Task: estimate the LAK on r2SCAN geometries result for a Ga atom (bonded to 4 O; 3.43 Å from the defect) at interstitial H (charge +1; as a hydroxyl; nearest metals Zn at 2.5 Å, In at 2.7 Å, Ga at 3.2 Å, Ga at 3.4 Å and Zn at 3.5 Å) in amorphous InGaZnO$_4$ with a low mass density of 5.24 g cm⁻³ (remark: such values missed their lab check; a learned potential made the glass).
Answer: quadrupole coupling C_Q of ⁷¹Ga 18.9 MHz